Calculated properties

a mean-field microkinetic model on RPBE//rev-vdW-DF2 (worse than guessing on published processes) predicts that thermal ALD of CoAl on Al/Co-terminated CoAl(110) from Co(iPr-dad)2, then Al(N(CH3)2)3, then H2 (doses: 10 Pa for 2 s then 100 Pa for 10 s then 100 Pa for 10 s, with 5 s purges, iPr-dad: 1,4-diisopropyl-1,4-diazabutadiene) (remark: this model missed its lab check; the model has no sink for the precursor's carbon, so any that stays limits growth; no growth of CoAl; that may be false, as this functional puts deposition too far uphill; the amount may depend on the film's assumed reach; not yet steady) has a net areal density of Al atoms added per cycle at 400 °C of 0.16 atoms/nm² and a net areal density of Co atoms added per cycle at 400 °C of 0.00 atoms/nm². a mean-field microkinetic model on RPBE//rev-vdW-DF2 (worse than guessing on published processes) predicts that three-step thermal ALD of Al3Ti with Ti(CH3)Cl3, Al(CH3)2Cl and H2 pulses, in that order, on Al-terminated Al3Ti(110) (doses: 10 Pa for 2 s then 100 Pa for 10 s then 100 Pa for 10 s, with 5 s purges) (remark: this model missed its lab check; the model has no sink for the precursor's carbon, so any that stays limits growth; saturation is unsure, as dense layers rebuild the surface; no growth of Al3Ti, with solid TiC favoured; that may be false, as this functional puts deposition too far uphill) has a net areal density of Al atoms added per cycle at 200 °C of -0.39 atoms/nm², a net areal density of Ti atoms added per cycle at 200 °C of -0.13 atoms/nm², a net areal density of Al atoms added per cycle at 300 °C of 0.00 atoms/nm² and a net areal density of Ti atoms added per cycle at 300 °C of 0.00 atoms/nm².